First-principles data

Nb6VAl (space group Cmmm) by r2SCAN => reflectivity (450 nm) 54 %, reflectivity (550 nm) 60 %, reflectivity (633 nm) 64 %, reflectivity (650 nm) 64 %
Cu3HfTe4 (space group P-43m) by r²SCAN+rVV10 => reflectivity (450 nm) 37 %, reflectivity (550 nm) 29 %, reflectivity (633 nm) 23 %, reflectivity (650 nm) 22 %
MgHfRhCu (space group F-43m) by r2SCAN => reflectivity (450 nm) 42 %, reflectivity (550 nm) 34 %, reflectivity (633 nm) 37 %, reflectivity (650 nm) 39 %
ScMoB2 (space group Pmc21) by r2SCAN => reflectivity (450 nm) 46 %, reflectivity (550 nm) 44 %, reflectivity (633 nm) 50 %, reflectivity (650 nm) 51 %